First-principles data

At the transition-state theory on r2SCAN+rVV10 (no better than guessing on published processes) level, the initial uptake of HfCl4 with no inhibitor on bare NiSi(010), in the setting Pnma, whose b is the shortest axis versus amorphous SiO2 with 4.1 OH per nm² (partial pressure of the precursor: 10 Pa) (remark: this method missed its lab check on sticking probabilities; first steps on ideal surfaces, not a film's selectivity; one patch of a glass that a learned potential made; the limits are for a further step that takes 1 s or no time; the slab has a lower form; this approach missed its lab check on selectivity; uptake on NiSi(010) may be too high) shows a lower-bound log₁₀ uptake-rate ratio, NiSi(010)/SiO<sub>2</sub>, at 350 °C of -3.8 and an upper bound on log10(r_NiSi(010)/r_SiO<sub>2</sub>) at 350 °C of 0.0.

According to r²SCAN, Ru on Li's site in ferroelectric LiTaO3 (R3c) (remark: the spin is unsure) has an unpaired electron count at charge +5 of 2, an unpaired electron count at charge +4 of 3, an unpaired electron count at charge +3 of 2, an unpaired electron count at charge +2 of 1, an unpaired electron count at charge +1 of 0.0 and an unpaired electron count at charge 0 of 1.